Computed values

Calculations on the cubic BaO(100)/orthorhombic P(010) heterojunction with r²SCAN+rVV10 with HSE06 band edges yield a valence band offset of BaO with respect to P of -0.539 eV and a conduction band offset of BaO with respect to P of 2.30 eV. Calculations on Fm-3m GeTe(110) on P4mm BaTiO3(100) with r²SCAN+rVV10 with HSE06 band edges yield a valence band offset of GeTe with respect to BaTiO3 of 3.36 eV and a conduction band offset of GeTe with respect to BaTiO3 of 0.357 eV.